Calculated properties

The (010) surface of Ti2V2C3 (space group C2/m) (7.5 Å film) was studied in DFT (r2SCAN), where its workfunction equals 3.36 eV.
The (010) surface of AgAuS2 (space group C2/m) (3.6 Å film) was studied in hybrid DFT (HSE06), where its workfunction equals 6.07 eV.
Within DFT-PBEsol, the tetragonal CoGa2 (100) surface (space group I4/mmm, No. 139) (4.0 Å thin film) is found to have a workfunction of 4.67 eV.
The (10-10) surface of Nb2V3Fe (space group P63/mmc) (12.9 Å film) was studied in DFT (r2SCAN), where its workfunction equals 4.24 eV.
A (110)-oriented film of In2Te (~12 Å thick, outermost In replaced by Tl) was studied in hybrid DFT (HSE06) (remark: doubtful: this k-mesh is coarse for a metal), where its workfunction equals 4.35 eV.
Within r2SCAN+SOC, the tetragonal TaPd2Zn (110) surface (space group P4/mmm, No. 123) (8.0 Å thin film) is found to have a workfunction of 4.51 eV.
Within HISS, the (100) surface of MoNi2Si2 (space group P4/mbm) (16.8 Å film) is found to have a workfunction of 5.35 eV.
the hexagonal UAuSn (11-20) surface (space group P6_3/mmc, No. 194) (5.0 Å thin film) was studied in DFT (LDA), where its workfunction equals 4.28 eV.